HSE06 predicts that AsMgSbSr2 (Cmc2_1, #36) (remark: doubtful: it includes the strain energy of another functional's geometry) has an energy of mixing from Sr2MgSb2 and Sr2MgAs2 in the Cmc21 structure of -2.307 meV/atom.